First-principles data

r²SCAN gives the Sn_Hf–Lu_Hf center in monoclinic hafnia a metastable transition level above valence band (-1/-2) of 4.24 eV and a metastable transition level above valence band (-2/-3) of 3.78 eV.